Relaxed structures from a DFT study of interstitial H near the interface of SiO2 on Ge(001)

They can include metastable forms and reference structures, such as a clean host or a free molecule. Learned potentials proposed many of the starting structures, and made any amorphous part.

A periodic cell (Ge96H5O71Si30, net moment 1 μB), relaxed in r2SCAN:
202
Lattice="11.3532 0 0 0 11.3532 0 -0.0758 -0.4005 28.642" pbc="T T T"
O 11.348 5.652 0.334
O 5.642 11.193 0.344
Ge 9.811 10.1 0.621
Ge 6.925 6.852 0.791
Ge 10.259 4.356 0.862
Ge 6.682 1.1 1.029
Ge 3.616 3.682 1.016
Ge 4.5 10.032 1.026
Ge 1.984 1.835 1.081
Ge 1.125 6.768 1.118
Ge 8.421 5.45 2.136
Ge 11.156 8.55 2.116
Ge 0.037 2.721 2.28
Ge 5.431 2.717 2.323
Ge 5.641 8.323 2.302
Ge 2.846 11.281 2.346
Ge 8.423 11.257 2.257
Ge 2.698 5.456 2.416
Ge 9.883 1.308 3.639
Ge 6.989 4.098 3.616
Ge 9.809 7.007 3.562
Ge 1.327 9.798 3.599
Ge 4.184 6.926 3.704
Ge 7.083 9.762 3.707
Ge 4.21 1.264 3.859
Ge 1.308 4.101 3.863
Ge 8.404 2.695 5.037
Ge 11.286 11.195 5.046
Ge 5.634 5.528 5.104
Ge 11.213 5.606 5.093
Ge 8.472 8.348 5.118
Ge 2.738 8.382 5.067
Ge 2.761 2.686 5.227
Ge 5.655 11.175 5.16
Ge 9.758 4.166 6.449
Ge 1.327 1.208 6.517
Ge 7.062 1.274 6.545
Ge 1.325 6.982 6.532
Ge 7.034 6.959 6.539
Ge 4.169 9.781 6.529
Ge 9.89 9.79 6.52
Ge 4.224 4.122 6.568
Ge 11.081 2.567 7.722
Ge 2.846 5.627 7.936
Ge 5.623 8.392 7.935
Ge 5.642 2.699 7.973
Ge 8.435 5.55 7.977
Ge 11.299 8.403 7.979
Ge 2.759 11.204 7.967
Ge 8.462 11.194 7.95
H 0.685 3.504 8.659
Ge 4.203 1.272 9.373
Ge 9.844 1.276 9.36
Ge 7.042 4.131 9.405
Ge 4.24 7.008 9.386
Ge 9.875 6.97 9.396
Ge 1.358 9.815 9.416
Ge 7.029 9.795 9.367
Ge 1.715 4.463 9.737
Ge 5.619 -0.148 10.796
Ge 11.297 -0.064 10.791
Ge 8.476 2.703 10.791
Ge 5.622 5.556 10.809
Ge 2.81 8.408 10.8
Ge 8.441 8.404 10.808
Ge 2.861 2.676 10.885
Ge 11.3 5.618 10.893
Ge 7.063 1.266 12.198
Ge 9.909 4.081 12.23
Ge 1.401 7.048 12.248
Ge 7.021 6.985 12.245
Ge 9.839 9.902 12.192
Ge 1.36 1.299 12.281
Ge 4.276 4.108 12.266
Ge 4.204 9.813 12.259
Ge -0.029 8.564 13.545
Ge 5.716 2.663 13.649
Ge 2.822 5.549 13.594
Ge 8.47 5.524 13.578
Ge 2.769 -0.146 13.7
Ge 8.416 -0.106 13.706
Ge 11.303 2.696 13.733
Ge 5.589 8.389 13.71
Ge 9.945 7.022 14.809
Ge 7.129 4.081 15.046
Ge 4.216 1.295 15.052
Ge 1.357 4.235 15.068
Ge 4.154 6.964 15.12
Ge 9.851 1.28 15.18
Ge 1.373 9.799 15.168
Ge 6.991 9.802 15.155
Ge 0.388 6.199 16.207
Ge 3.064 3.028 16.304
Ge 5.506 5.316 16.348
Ge 8.717 8.477 16.282
Ge 2.25 7.862 16.377
Ge 5.547 -0.101 16.544
Ge 8.832 3.074 16.478
Ge 11.024 10.936 16.539
H 9.936 4.112 16.659
O 4.229 4.224 16.92
O 9.986 9.546 16.86
O 6.659 0.99 17.386
O 2.441 2.339 17.826
O 6.486 5.702 17.79
O 10.852 6.056 17.754
O 8.284 7.679 17.788
H 2.544 8.17 17.843
O 4.597 10.453 17.84
O 5.71 8.111 18.125
O 11.276 0.025 18.246
O 8.389 2.715 18.166
Si 6.945 7.104 18.464
Si 7.049 1.943 18.637
O 1.278 4.527 18.719
Si 5.163 9.395 18.938
O 5.875 2.984 18.983
Si 2.203 3.272 19.12
Si 0.142 5.584 19.158
O 8.932 10.598 19.346
Si 10.536 10.743 19.547
O 3.555 3.898 19.712
O 6.392 10.006 19.766
O 0.807 6.869 19.886
O 11.054 9.251 19.883
O 7.265 1.11 19.999
O 4.038 8.887 19.963
Si 5.08 3.741 20.145
O 10.391 4.881 20.089
O 7.261 7.037 20.07
Si 7.624 10.91 20.232
O 1.541 2.418 20.324
O 5.595 5.225 20.435
O 10.832 0.353 20.812
Si 0.485 8.185 20.771
Si 6.872 5.878 21.145
O 9.54 2.619 21.222
Si 9.566 4.235 21.31
O 8.061 4.795 21.259
Si 3.387 8.394 21.35
O 1.847 8.879 21.311
O 3.36 6.769 21.466
O 5.169 2.994 21.582
O 1.657 4.551 21.83
O 7.875 10.64 21.798
Si 10.432 1.451 21.919
Si 1.6 2.905 21.873
O 11.043 7.673 22.095
Si 2.656 5.69 22.461
O 0.36 2.175 22.585
O 6.46 6.366 22.645
O 4.179 9.071 22.59
O 2.896 2.421 22.691
O 10.297 4.617 22.71
Si 4.255 3.272 22.892
O 9.655 0.694 23.122
O 3.856 4.83 23.143
Si 8.172 0.07 23.182
O 7.152 1.304 23.393
O 1.757 6.58 23.474
O 4.843 0.136 23.551
Si 0.35 7.399 23.556
Si 4.332 10 23.907
O 8.314 5.348 24.135
Si 5.773 1.269 24.227
O 5.063 2.714 24.154
Si 9.9 5.147 24.177
Si 7.04 6.312 24.168
O 0.601 8.839 24.23
O 10.673 6.539 24.448
O 7.947 10.371 24.386
O 7.511 7.803 24.54
O 2.885 10.178 24.589
O 5.465 9.382 24.898
Si 7.065 9.236 25.123
Si 1.611 9.493 25.291
O 10.209 4.124 25.395
O 6.111 5.714 25.378
O 6.069 0.996 25.802
O 8.278 2.433 26.041
O 2.19 8.31 26.234
O 0.78 10.566 26.184
Si 9.187 3.672 26.57
H 9.624 7.919 26.609
O 7.467 9.264 26.702
Si 6.864 2.044 26.75
O 5.997 3.43 26.848
Si 6.521 4.969 26.782
O 8.153 4.901 26.924
Si 8.63 8.493 27.542
Si 2.431 8.341 27.825
Si 0.794 10.845 27.784
O 9.926 3.209 27.923
O 1.66 0.83 28.053
O 5.92 5.75 28.077
O 7.215 1.45 28.196
H 3.887 3.639 28.222
O 3.936 8.797 28.179
O 2.07 6.896 28.413
O 10.73 -0.332 28.54
O 1.446 9.493 28.459
O 8.055 7.394 28.558

A periodic cell (Ge96H5O71Si30, charge -1), relaxed in r2SCAN:
202
Lattice="11.3532 0 0 0 11.3532 0 -0.0758 -0.4005 28.642" pbc="T T T"
O 11.35 5.691 0.356
O 5.654 11.215 0.36
Ge 9.818 10.114 0.649
Ge 6.95 6.869 0.793
Ge 10.278 4.38 0.885
Ge 3.635 3.702 1.032
Ge 4.514 10.052 1.046
Ge 6.696 1.119 1.054
Ge 1.996 1.858 1.088
Ge 1.137 6.793 1.149
Ge 8.437 5.471 2.156
Ge 11.17 8.58 2.153
Ge 0.056 2.743 2.301
Ge 5.447 2.737 2.349
Ge 5.666 8.342 2.307
Ge 8.441 11.28 2.284
Ge 2.713 5.471 2.434
Ge 2.86 11.313 2.358
Ge 7.012 4.117 3.637
Ge 9.825 7.023 3.589
Ge 1.334 9.861 3.622
Ge 9.896 1.337 3.667
Ge 4.197 6.953 3.707
Ge 7.098 9.78 3.727
Ge 4.222 1.282 3.883
Ge 1.323 4.122 3.888
Ge 2.746 8.425 5.05
Ge 8.432 2.729 5.071
Ge 5.646 5.549 5.11
Ge 11.226 5.624 5.126
Ge 8.483 8.366 5.142
Ge 11.303 11.249 5.099
Ge 5.671 11.187 5.185
Ge 2.775 2.702 5.254
Ge 9.816 4.154 6.508
Ge 1.366 7.02 6.516
Ge 4.177 9.785 6.536
Ge 9.906 9.808 6.542
Ge 1.354 1.251 6.594
Ge 7.081 1.292 6.56
Ge 4.261 4.128 6.577
Ge 7.043 6.963 6.555
Ge 11.225 2.678 7.891
Ge 2.853 5.617 7.902
Ge 5.61 8.38 7.945
Ge 5.641 2.681 7.999
Ge 8.45 5.554 7.986
Ge 11.311 8.402 7.988
Ge 2.8 11.214 7.993
Ge 8.48 11.215 7.965
H 0.046 5.478 8.11
Ge 1.007 4.501 9.033
Ge 4.16 1.32 9.439
Ge 9.885 1.293 9.375
Ge 7.041 4.138 9.406
Ge 4.228 6.974 9.396
Ge 9.854 6.995 9.415
Ge 1.356 9.83 9.415
Ge 7.003 9.821 9.364
Ge 2.631 2.835 10.647
Ge 5.598 -0.132 10.792
Ge 11.309 -0.062 10.825
Ge 8.473 2.7 10.791
Ge 5.603 5.529 10.831
Ge 2.799 8.399 10.789
Ge 8.405 8.429 10.794
Ge 11.251 5.604 10.887
Ge 1.428 1.337 12.226
Ge 7.054 1.261 12.191
Ge 4.172 4.037 12.166
Ge 9.9 4.07 12.244
Ge 1.406 6.999 12.22
Ge 7.011 6.982 12.232
Ge 4.198 9.802 12.248
Ge 9.828 9.888 12.181
Ge 11.309 8.51 13.51
Ge 5.654 2.663 13.592
Ge 2.83 5.516 13.581
Ge 8.449 5.512 13.572
Ge 2.748 -0.157 13.672
Ge 8.418 -0.11 13.701
Ge -0.032 2.666 13.705
Ge 5.579 8.377 13.7
Ge 9.932 6.995 14.806
Ge 4.197 1.279 15.028
Ge 7.085 4.062 15.006
Ge 1.346 4.218 15.055
Ge 4.144 6.946 15.105
Ge 1.36 9.764 15.124
Ge 6.982 9.795 15.14
Ge 9.862 1.274 15.162
Ge 0.382 6.179 16.199
Ge 3.055 3.014 16.29
Ge 5.493 5.302 16.337
Ge 8.706 8.467 16.265
Ge 8.81 3.068 16.433
Ge 2.238 7.845 16.357
Ge 5.539 -0.103 16.525
Ge 11.023 10.912 16.51
H 9.893 4.132 16.603
O 4.225 4.202 16.915
O 9.959 9.547 16.86
O 6.646 0.986 17.384
O 2.447 2.333 17.829
O 6.466 5.688 17.792
O 10.859 6.059 17.762
O 8.272 7.663 17.773
H 2.526 8.164 17.822
O 4.597 10.449 17.833
O 8.388 2.719 18.136
O 5.701 8.1 18.133
O 11.294 -0.003 18.224
Si 6.938 7.09 18.454
Si 7.056 1.944 18.62
O 1.278 4.518 18.733
Si 5.167 9.397 18.928
O 5.887 2.985 18.988
Si 2.218 3.27 19.117
Si 0.15 5.587 19.159
O 8.946 10.59 19.342
Si 10.55 10.737 19.528
O 3.566 3.913 19.705
O 6.401 10.009 19.75
O 0.822 6.866 19.896
O 11.062 9.248 19.894
O 7.286 1.114 19.984
O 4.05 8.902 19.973
Si 5.087 3.738 20.145
O 10.399 4.896 20.102
O 7.264 7.026 20.063
Si 7.633 10.912 20.216
O 1.576 2.413 20.332
O 5.602 5.216 20.464
O 10.846 0.362 20.786
Si 0.498 8.184 20.776
O 9.551 2.625 21.216
Si 6.884 5.88 21.152
Si 9.577 4.24 21.317
O 8.072 4.797 21.276
O 1.859 8.881 21.32
Si 3.401 8.401 21.355
O 3.377 6.775 21.471
O 5.158 2.975 21.577
O 1.673 4.552 21.836
O 7.873 10.643 21.786
Si 10.444 1.45 21.9
Si 1.615 2.905 21.878
O 11.06 7.674 22.105
Si 2.674 5.692 22.462
O 0.369 2.171 22.576
O 4.189 9.076 22.599
O 2.898 2.425 22.72
O 10.311 4.611 22.719
O 6.482 6.382 22.652
Si 4.265 3.269 22.897
O 9.668 0.686 23.1
O 3.876 4.831 23.141
Si 8.182 0.069 23.168
O 7.17 1.309 23.389
O 1.777 6.579 23.48
O 4.861 0.14 23.561
Si 0.37 7.4 23.565
Si 4.348 10.004 23.917
O 8.332 5.356 24.14
Si 5.795 1.274 24.232
O 5.084 2.718 24.155
Si 9.917 5.148 24.186
Si 7.058 6.32 24.177
O 0.624 8.839 24.241
O 7.961 10.373 24.373
O 10.695 6.538 24.455
O 7.531 7.808 24.556
O 2.903 10.183 24.601
O 5.484 9.385 24.903
Si 7.086 9.245 25.131
Si 1.628 9.5 25.306
O 10.226 4.125 25.403
O 6.128 5.721 25.383
O 6.097 1.002 25.805
O 8.305 2.433 26.058
O 0.795 10.578 26.19
O 2.205 8.32 26.252
Si 9.209 3.678 26.586
H 9.663 7.984 26.614
O 7.491 9.293 26.705
Si 6.886 2.049 26.762
O 6.017 3.434 26.841
Si 6.538 4.975 26.789
O 8.17 4.905 26.923
Si 8.653 8.521 27.554
Si 2.443 8.36 27.846
Si 0.799 10.862 27.793
O 9.953 3.232 27.938
O 1.659 0.851 28.057
O 5.937 5.748 28.086
O 7.225 1.462 28.21
H 3.907 3.658 28.238
O 3.947 8.823 28.192
O 2.081 6.919 28.437
O 10.727 -0.325 28.531
O 8.074 7.373 28.508
O 1.455 9.514 28.468

A periodic cell (Ge96H5O71Si30, net moment 1 μB), relaxed in r2SCAN:
202
Lattice="11.3532 0 0 0 11.3532 0 -0.0758 -0.4005 28.642" pbc="T T T"
O 11.312 5.715 0.368
O 5.653 11.21 0.368
Ge 9.807 10.129 0.618
Ge 6.875 6.865 0.779
Ge 10.247 4.394 0.882
Ge 3.641 3.722 1.029
Ge 4.495 10.06 1.042
Ge 6.684 1.126 1.052
Ge 1.989 1.89 1.06
Ge 1.116 6.813 1.138
Ge 8.37 5.463 2.117
Ge 11.145 8.599 2.134
Ge 2.841 -0.01 2.325
Ge 0.047 2.761 2.289
Ge 5.628 8.343 2.315
Ge 8.432 11.287 2.269
Ge 5.439 2.739 2.362
Ge 2.695 5.487 2.417
Ge 9.738 7.039 3.513
Ge 1.312 9.902 3.586
Ge 9.89 1.347 3.652
Ge 7.005 4.119 3.662
Ge 4.166 6.949 3.716
Ge 7.075 9.791 3.709
Ge 4.197 1.286 3.877
Ge 1.313 4.143 3.877
Ge 11.122 5.634 5.015
Ge 2.729 8.479 5.002
Ge 8.447 2.723 5.093
Ge 5.625 5.553 5.128
Ge 8.46 8.377 5.122
Ge 11.287 11.265 5.094
Ge 5.655 11.191 5.172
Ge 2.758 2.712 5.253
Ge 1.075 7.237 6.283
Ge 9.833 4.181 6.525
Ge 7.037 6.969 6.545
Ge 4.164 9.786 6.534
Ge 9.865 9.835 6.523
Ge 1.329 1.279 6.59
Ge 7.087 1.268 6.558
Ge 4.295 4.069 6.589
H 2.046 6.219 7.194
Ge 11.28 2.75 7.943
Ge 5.602 8.367 7.944
Ge 5.68 2.661 7.991
Ge 8.435 5.555 7.983
Ge 11.238 8.463 7.987
Ge 2.772 11.214 7.973
Ge 8.473 11.221 7.964
Ge 3.032 5.307 8.218
Ge 4.212 1.259 9.395
Ge 9.894 1.307 9.36
Ge 7.059 4.119 9.417
Ge 9.876 6.958 9.401
Ge 1.371 9.812 9.409
Ge 7.032 9.783 9.364
Ge 1.371 4.049 9.463
Ge 4.282 6.966 9.459
Ge 11.301 -0.085 10.801
Ge 8.487 2.683 10.801
Ge 11.323 5.54 10.819
Ge 2.807 8.383 10.8
Ge 8.442 8.387 10.815
Ge 5.626 11.182 10.805
Ge 2.793 2.63 10.861
Ge 5.669 5.533 10.859
Ge 7.063 1.247 12.198
Ge 4.231 4.085 12.226
Ge 9.919 4.069 12.224
Ge 1.402 6.983 12.207
Ge 9.841 9.877 12.19
Ge 1.37 1.247 12.31
Ge 7.052 6.967 12.281
Ge 4.21 9.783 12.259
Ge -0.032 8.495 13.516
Ge 5.672 2.638 13.618
Ge 2.82 5.525 13.602
Ge 8.492 5.495 13.591
Ge 8.425 -0.122 13.711
Ge 11.31 2.676 13.728
Ge 5.595 8.368 13.715
Ge 2.771 11.156 13.712
Ge 9.956 6.985 14.824
Ge 7.105 4.052 15.014
Ge 4.205 1.264 15.052
Ge 1.355 4.209 15.076
Ge 4.155 6.944 15.121
Ge 9.861 1.267 15.178
Ge 1.367 9.739 15.151
Ge 6.993 9.786 15.153
Ge 0.396 6.172 16.224
Ge 3.064 3.002 16.306
Ge 5.507 5.294 16.337
Ge 8.719 8.459 16.27
Ge 2.256 7.832 16.39
Ge 5.554 -0.116 16.542
Ge 8.81 3.055 16.459
Ge 11.032 10.912 16.524
H 9.891 4.121 16.619
O 4.239 4.193 16.909
O 9.973 9.541 16.852
O 6.661 0.981 17.383
O 2.448 2.322 17.835
O 6.492 5.681 17.776
O 10.852 6.041 17.766
O 8.289 7.658 17.775
H 2.558 8.159 17.849
O 4.605 10.435 17.836
O 5.715 8.09 18.123
O 11.292 0.003 18.231
O 8.383 2.714 18.155
Si 6.952 7.082 18.452
Si 7.05 1.935 18.634
O 1.272 4.506 18.725
Si 5.176 9.379 18.933
O 5.871 2.968 18.984
Si 2.211 3.261 19.126
Si 0.145 5.571 19.169
O 8.947 10.592 19.346
Si 10.552 10.733 19.538
O 3.559 3.91 19.702
O 6.408 9.992 19.753
O 0.817 6.856 19.892
O 11.066 9.239 19.876
O 7.273 1.101 19.993
O 4.053 8.878 19.964
Si 5.08 3.736 20.142
O 10.395 4.875 20.104
O 7.28 7.016 20.056
Si 7.635 10.902 20.227
O 1.568 2.407 20.338
O 5.605 5.216 20.43
O 10.852 0.348 20.799
Si 0.497 8.178 20.769
Si 6.884 5.867 21.138
O 9.549 2.606 21.223
Si 9.571 4.222 21.321
O 8.064 4.777 21.266
O 1.859 8.876 21.306
Si 3.398 8.392 21.351
O 3.371 6.766 21.472
O 5.159 2.989 21.578
O 1.667 4.546 21.838
O 7.875 10.635 21.795
Si 10.446 1.437 21.914
Si 1.612 2.899 21.886
O 11.054 7.676 22.096
Si 2.664 5.688 22.467
O 0.369 2.164 22.587
O 6.47 6.371 22.63
O 4.186 9.077 22.589
O 2.901 2.421 22.718
O 10.302 4.602 22.721
Si 4.263 3.272 22.9
O 9.669 0.672 23.112
O 3.866 4.83 23.149
Si 8.181 0.062 23.178
O 7.171 1.305 23.395
O 1.764 6.581 23.478
O 4.86 0.141 23.555
Si 0.359 7.403 23.559
Si 4.338 10.007 23.907
O 8.319 5.354 24.131
Si 5.792 1.273 24.23
O 5.086 2.72 24.153
Si 9.904 5.152 24.182
Si 7.043 6.316 24.154
O 0.609 8.842 24.235
O 10.678 6.543 24.446
O 7.95 10.369 24.385
O 7.511 7.805 24.535
O 2.889 10.191 24.581
O 5.466 9.384 24.901
Si 7.066 9.236 25.123
Si 1.617 9.51 25.291
O 10.209 4.141 25.41
O 6.105 5.713 25.352
O 6.083 1.006 25.808
O 8.281 2.452 26.061
O 2.199 8.337 26.244
O 0.785 10.589 26.177
Si 9.183 3.698 26.585
H 9.605 7.894 26.639
O 7.465 9.265 26.701
Si 6.863 2.061 26.761
O 5.992 3.446 26.846
Si 6.51 4.987 26.765
O 8.142 4.926 26.925
Si 8.617 8.498 27.559
Si 2.43 8.375 27.835
Si 0.792 10.88 27.776
O 9.927 3.249 27.94
O 1.646 0.875 28.038
O 5.894 5.793 28.037
O 7.202 1.48 28.214
H 3.939 3.695 28.247
O 3.936 8.821 28.195
O 2.055 6.934 28.426
O 10.722 -0.307 28.523
O 1.452 9.538 28.461
O 8.028 7.432 28.602

A periodic cell (Ge96H5O71Si30, charge -1), relaxed in r2SCAN:
202
Lattice="11.3532 0 0 0 11.3532 0 -0.0758 -0.4005 28.642" pbc="T T T"
O 11.301 5.717 0.37
O 5.65 11.208 0.368
Ge 9.794 10.122 0.629
Ge 6.838 6.851 0.763
Ge 10.232 4.4 0.895
Ge 1.978 1.902 1.047
Ge 3.634 3.727 1.014
Ge 6.676 1.127 1.058
Ge 1.105 6.816 1.143
Ge 4.488 10.065 1.055
Ge 8.344 5.469 2.109
Ge 11.135 8.6 2.142
Ge 2.826 0.003 2.317
Ge 0.043 2.767 2.291
Ge 5.625 8.346 2.316
Ge 8.428 11.292 2.276
Ge 5.428 2.744 2.36
Ge 2.695 5.491 2.411
Ge 9.715 7.04 3.506
Ge 1.306 9.912 3.582
Ge 9.886 1.352 3.657
Ge 6.995 4.122 3.665
Ge 4.16 6.956 3.717
Ge 7.069 9.796 3.714
Ge 4.184 1.293 3.877
Ge 1.311 4.153 3.875
Ge 11.115 5.654 4.993
Ge 2.712 8.486 4.987
Ge 8.441 2.727 5.091
Ge 5.616 5.555 5.136
Ge 8.458 8.383 5.125
Ge 11.285 11.268 5.098
Ge 5.649 11.199 5.167
Ge 2.756 2.725 5.262
Ge 1.081 7.224 6.274
Ge 9.838 4.189 6.512
Ge 7.035 6.973 6.549
Ge 4.158 9.783 6.524
Ge 9.867 9.835 6.528
Ge 1.327 1.284 6.595
Ge 7.082 1.27 6.559
Ge 4.287 4.082 6.612
H 2.032 6.221 7.19
Ge 11.285 2.763 7.947
Ge 5.598 8.368 7.949
Ge 5.679 2.668 7.989
Ge 8.439 5.556 7.979
Ge 11.247 8.459 7.972
Ge 2.777 11.218 7.97
Ge 8.474 11.224 7.96
Ge 3.025 5.324 8.225
Ge 4.216 1.265 9.395
Ge 9.9 1.308 9.358
Ge 7.06 4.121 9.416
Ge 9.884 6.962 9.396
Ge 1.373 9.809 9.403
Ge 7.039 9.782 9.364
Ge 1.39 4.051 9.471
Ge 4.291 6.957 9.47
Ge 11.309 -0.084 10.797
Ge 8.494 2.686 10.797
Ge -0.022 5.54 10.817
Ge 2.815 8.383 10.798
Ge 8.449 8.386 10.815
Ge 5.631 11.183 10.8
Ge 2.796 2.626 10.863
Ge 5.683 5.539 10.86
Ge 7.069 1.249 12.193
Ge 4.236 4.088 12.222
Ge 9.926 4.07 12.223
Ge 1.408 6.985 12.206
Ge 9.852 9.877 12.19
Ge 1.378 1.243 12.318
Ge 7.061 6.965 12.292
Ge 4.215 9.785 12.259
Ge -0.019 8.498 13.521
Ge 5.676 2.639 13.613
Ge 2.824 5.527 13.602
Ge 8.504 5.495 13.593
Ge 8.431 -0.12 13.705
Ge 11.315 2.673 13.723
Ge 5.599 8.369 13.711
Ge 2.774 11.149 13.714
Ge 9.969 6.983 14.827
Ge 4.212 1.262 15.048
Ge 7.115 4.047 15.012
Ge 1.353 4.21 15.075
Ge 4.159 6.948 15.122
Ge 6.996 9.788 15.145
Ge 9.867 1.267 15.178
Ge 1.385 9.731 15.165
Ge 0.398 6.171 16.239
Ge 3.071 3.006 16.294
Ge 5.514 5.292 16.327
Ge 8.725 8.464 16.258
Ge 2.266 7.826 16.411
Ge 5.559 -0.118 16.541
Ge 8.814 3.049 16.465
Ge 11.04 10.908 16.519
H 9.893 4.117 16.635
O 4.247 4.192 16.914
O 9.963 9.554 16.866
O 6.667 0.971 17.396
O 2.457 2.326 17.831
O 6.499 5.676 17.774
O 10.842 6.038 17.782
O 8.284 7.669 17.767
O 4.615 10.436 17.849
H 2.578 8.155 17.871
O 5.709 8.078 18.139
O -0.048 -0.005 18.234
O 8.392 2.707 18.17
Si 6.958 7.078 18.444
Si 7.056 1.929 18.639
O 1.273 4.503 18.736
Si 5.182 9.376 18.939
O 5.878 2.967 18.985
Si 2.218 3.259 19.12
Si 0.143 5.566 19.175
O 8.953 10.603 19.347
Si 10.559 10.731 19.535
O 3.562 3.91 19.707
O 6.422 9.978 19.76
O 0.819 6.849 19.902
O 11.06 9.234 19.885
O 7.266 1.097 20.004
O 7.299 7.004 20.048
O 4.061 8.888 19.98
Si 5.086 3.736 20.138
O 10.4 4.869 20.119
Si 7.639 10.9 20.227
O 1.577 2.402 20.334
O 5.609 5.216 20.432
O 10.861 0.342 20.802
Si 0.495 8.173 20.773
Si 6.893 5.865 21.132
O 9.552 2.598 21.232
Si 9.573 4.214 21.331
O 8.066 4.767 21.276
O 1.858 8.872 21.309
Si 3.398 8.39 21.356
O 3.372 6.764 21.471
O 5.167 2.987 21.575
O 1.669 4.541 21.839
O 7.887 10.628 21.795
Si 10.453 1.429 21.916
Si 1.618 2.894 21.881
O 11.055 7.67 22.102
Si 2.668 5.684 22.464
O 0.377 2.158 22.585
O 6.48 6.382 22.621
O 4.178 9.067 22.604
O 2.908 2.418 22.714
O 10.305 4.592 22.731
Si 4.269 3.269 22.894
O 9.678 0.665 23.117
O 3.872 4.827 23.144
Si 8.187 0.056 23.178
O 7.178 1.301 23.389
O 4.865 0.138 23.544
O 1.77 6.575 23.478
Si 0.366 7.399 23.562
Si 4.336 10.01 23.912
O 5.092 2.715 24.147
O 8.325 5.368 24.124
Si 7.042 6.319 24.149
Si 5.798 1.268 24.223
Si 9.907 5.151 24.189
O 0.62 8.841 24.229
O 7.95 10.366 24.385
O 10.689 6.539 24.452
O 7.499 7.806 24.546
O 2.887 10.207 24.584
O 5.463 9.392 24.908
Si 7.063 9.241 25.133
O 6.095 5.698 25.326
Si 1.617 9.516 25.293
O 10.202 4.139 25.417
O 6.086 0.996 25.799
O 8.279 2.445 26.06
O 2.205 8.345 26.242
O 0.773 10.59 26.168
Si 9.173 3.696 26.591
H 9.596 7.91 26.64
Si 6.492 4.979 26.747
O 7.462 9.279 26.707
Si 6.859 2.054 26.758
O 5.983 3.436 26.825
O 8.124 4.92 26.91
Si 8.605 8.497 27.571
Si 2.422 8.38 27.84
Si 0.773 10.883 27.77
O 9.912 3.255 27.946
O 1.621 0.882 28.023
O 5.861 5.792 28.001
O 7.189 1.477 28.211
H 3.942 3.704 28.236
O 3.926 8.822 28.206
O 2.031 6.939 28.415
O 10.697 -0.317 28.502
O 1.441 9.545 28.452
O 7.997 7.402 28.568
